Formula & Space group & Theory & Remark & Result \\
\hline
Ba$_4$IrSn & C2/c & DFT (r2SCAN) & - & spin contribution to the total magnetic moment with SOC 0.81 μB per formula unit \\
HfTaCAs & P6$_3$mc & DFT (r2SCAN) & - & Hf 5d orbital occupancy per atom 3.0; Ta 5d orbital occupancy per atom 3.9; occupied Ta 5d band centre relative to E$_F$ -3.66 eV; C 2p orbital occupancy per atom 3.3; occupied C 2p band centre relative to E$_F$ -4.33 eV; As 4s orbital occupancy per atom 1.5 \\
Sr$_2$LaPaN$_4$ & P2/m & r2SCAN + spin-orbit coupling & - & spin-splitting energy ΔE (VB) 0.00 meV; spin-splitting parameter α of the valence band 0.00 eV Å; spin-splitting energy ΔE (CB) 0.00 meV; spin-splitting coefficient α for conduction electrons 0.00 eV Å \\
Sr$_2$Zn$_3$Ga & Cm & DFT (r2SCAN) & - & mean Bader atomic volume of strontium 20.1 Å³; mean Bader atomic volume of zinc 24.7 Å³; mean Bader atomic volume of gallium 27.4 Å³ \\
Ca$_3$Pt$_4$As$_4$ & Pmmm & DFT (r2SCAN) & - & theoretical E$_g$ (with SOC) 0.00 eV \\
Y$_5$Ir$_2$Ag$_2$ & Cmce & DFT (r2SCAN) & - & ε″ (interband, 3 eV) 9.3; ε″ (interband, 5 eV) 4.8 \\
Ce$_3$Ta$_2$N$_6$ & I4/mmm & hybrid DFT (HSE06) & - & theoretical energy band gap 0.00 eV \\
SrLa$_2$TiN$_4$ & Cmcm & DFT (r2SCAN) & - & m$_h$* (∥ a) 1.1 mₑ; c-axis hole effective mass 2.5 mₑ; b-axis hole effective mass 30 mₑ \\
CaAg$_2$AlF$_8$ & P2/m & DFT (r2SCAN) & - & magnetisation μ$_{0M}$ 0.069 T \\
Y4MgRh & F-43m & DFT (r2SCAN) & - & net magnetic moment μ 0.10 μB per atom \\
Tl$_3$Sc$_3$PaSe$_8$ & R-3m & r2SCAN+rVV10 & - & Sc–Se nearest-neighbor distance 2.73 angstrom; Pa–Se nearest-neighbor distance 2.85 angstrom; Tl–Se nearest-neighbor distance 3.27 angstrom \\
TlPuGeS$_4$ & P-1 & r2SCAN+rVV10 & - & energy above the convex hull 3 meV atom⁻¹; atomization energy per atom 4.28 eV/atom; D$_{calc}$ 6.10 g/cm3; ΔH$_f$ (incl. SOC) -1.041 eV/atom \\
K$_4$ReO$_4$ & C2/m & r2SCAN shifted to the HSE06 gap & - & theoretical absorption onset relative to the band gap 0.10 eV; direct optical absorption onset E$_{onset}$ at 10 μm⁻¹ 4.91 eV; direct contribution to the absorption coefficient at 589 nm 0.11 per μm; photovoltaic efficiency limit of a 0.5 μm film from direct optical transitions 13.0 % \\
CrFeB & P-62m & DFT (r2SCAN) & - & volume per atom 9.1 A^3/atom \\
La$_2$RhZn$_{16}$ & R3m & DFT (r2SCAN) & - & spectral width of the indefinite-permittivity range 0.00 eV; mean imaginary dielectric constant ε₂ due to interband transitions at wavelengths of 800 to 2500 nm 57 \\
MnCr4Te8 & R-3m & r2SCAN + spin-orbit coupling & - & MAE per unit volume -2.04 MJ/m³; MAE -0.87 meV per magnetic atom; spin-only saturation magnetization μ₀M_s 0.54 T \\
KAgPuCl$_6$ & P-31c & r2SCAN+U & - & average Bader charge of K 0.89 e; average Bader charge of Ag 0.65 e; average Bader charge of Pu 2.31 e; average Bader charge of Cl -0.64 e \\
Mg$_4$NiZn & I4/mcm & DFT (r2SCAN) & metallic, and in good metals electrons carry most of the heat & Pugh ratio (K/G) 2.62; longitudinal sound velocity 5.03 km s⁻¹; transverse acoustic velocity 2.53 km s⁻¹; average acoustic velocity 2.84 km s⁻¹; θ$_{Debye}$ 320 K; κ$_{min}$ 0.81 W/(m K) \\
C$_{12}$H$_{22}$CdCl$_2$N$_4$S$_2$ & P-1 & r2SCAN+rVV10 & - & mean Bader atomic volume of nitrogen 14.1 Å³; mean Bader atomic volume of hydrogen 6.1 Å³; mean Bader atomic volume of cadmium 15.9 Å³; mean Bader atomic volume of carbon 8.3 Å³; mean Bader atomic volume of sulfur 30.0 Å³; mean Bader atomic volume of chlorine 33.0 Å³ \\
C$_{14}$H$_{12}$BBrN$_2$O$_2$ & C2/m & r2SCAN+rVV10 & - & C 2p orbital occupancy per atom 2.8; occupied C 2p band center relative to the valence band maximum -4.52 eV; H 1s orbital occupancy per atom 0.7; occupied H 1s band center relative to the valence band maximum -5.69 eV; B 2p orbital occupancy per atom 1.3; occupied B 2p band center relative to the valence band maximum -4.09 eV \\
LiZnP$_3$O$_9$ & P2$_1$2$_1$2$_1$ & DFT (r2SCAN) & - & principal component of the electric field gradient at the lithium site 0.11 ×10²¹ V/m²; asymmetry parameter of the electric field gradient at Li 0.59; Li NQCC (absolute value) 0.106 MHz; highest nuclear quadrupole resonance frequency of lithium 0.056 MHz; principal component of the electric field gradient at the zinc site -1.36 ×10²¹ V/m²; asymmetry parameter of the electric field gradient at Zn 0.83 \\
ScNi$_2$Ir & P4/mmm & DFT (r2SCAN) & - & reflectance at 450 nm 59 %; reflectance at 550 nm 61 %; reflectance at 633 nm 56 %; reflectance at 650 nm 55 % \\
BaPdIn$_5$ & P4/mmm & DFT (r2SCAN) & - & Ba 5p orbital occupancy per atom 5.9; occupied Ba 5p band centre relative to E$_F$ -13.35 eV; Pd 4d orbital occupancy per atom 9.3; occupied Pd 4d band centre relative to E$_F$ -3.32 eV; In 5s orbital occupancy per atom 1.3; occupied In 5s band centre relative to E$_F$ -5.08 eV \\
CaTiPt2 & P4/mmm & DFT (r2SCAN) & - & Re(ε) at 633 nm -0.06; imaginary relative permittivity (2nk) at 633 nm 18 \\
Ag$_7$Nb(SO$_4$)$_6$ & R-3 & DFT (r2SCAN) & - & stiffness matrix element C$_{11}$ 71.3 GPa; stiffness matrix element C$_{12}$ 41.1 GPa; stiffness matrix element C$_{13}$ 38.5 GPa; stiffness matrix element C$_{33}$ 52.6 GPa; stiffness matrix element C$_{44}$ 17.1 GPa; stiffness matrix element C$_{14}$ -5.5 GPa \\
Zn$_3$Al$_5$ & P-1 & DFT (r2SCAN) & - & average Bader charge of Zn -0.74 e; average Bader charge of Al 0.44 e \\
NbFe$_4$Al$_3$ & P4/mmm & DFT (r2SCAN) & - & partial DOS of Nb 4d states at E$_F$ per eV and Nb atom 0.25; partial DOS of Fe 3d states at E$_F$ per eV and Fe atom 0.94; partial DOS of Al 3p states at E$_F$ per eV and Al atom 0.21 \\
Cs$_2$LiNbS$_4$ & P-1 & r2SCAN+rVV10 & - & ∂E$_g$/∂p -47.6 meV/GPa; theoretical bandgap volume deformation potential α$_V$ 0.94 eV; theoretical a$_V$ (lowest direct gap) 0.72 eV; bulk modulus −V(∂P/∂V) 19.7 GPa \\
K$_2$LiPu$_3$O$_{12}$ & R-3m & DFT (r2SCAN) & - & energy above the convex hull 77 meV atom⁻¹; atomization energy per atom 4.95 eV/atom; D$_{calc}$ 5.65 g/cm3; ΔH$_f$ (incl. SOC) -2.424 eV/atom \\
AuGe13Si17P & P1 & DFT (r2SCAN) & - & formation energy per atom 0.03 eV/atom \\
ZnMoF$_5$ & C2/c & r2SCAN+U & - & largest spin magnetic moment in an atom-centered sphere 1.73 μB; splitting between spin-up and spin-down bands averaged over the top 1 eV of filled states 0.008 eV; mean spin splitting ⟨ΔE$_s$⟩ of the empty bands (lowest 1 eV) 0.069 eV; energy of the most stable non-altermagnetic spin configuration with respect to the most stable altermagnetic one -0.1 meV per magnetic atom \\
MgPt$_2$Sn$_2$ & Pmmn & DFT (r2SCAN) & - & Re(ε) at 633 nm -8.3; imaginary relative permittivity (2nk) at 633 nm 19 \\